Simulation summary

SrMnGa3 (Pm-3m, cubic) was studied in r²SCAN, where its nearest neighbours (Mn–Ga) equals 2.36 Å and its nearest neighbours (Sr–Ga) equals 3.34 Å.
Y6CoAu2 (P21/c) was studied in r²SCAN, where its nearest neighbours (Y–Co) equals 2.62 Å and its nearest neighbours (Y–Au) equals 2.93 Å.
Within r2SCAN+rVV10, KTl3U2Te6 (C2/m, monoclinic) is found to have a nearest neighbours (U–Te) of 2.91 Å, a nearest neighbours (Tl–Te) of 3.31 Å and a nearest neighbours (K–Te) of 3.38 Å.
CaLa2Ru (R3m, rhombohedral) was studied in r²SCAN, where its nearest neighbours (La–Ru) equals 2.81 Å and its nearest neighbours (Ca–La) equals 4.07 Å.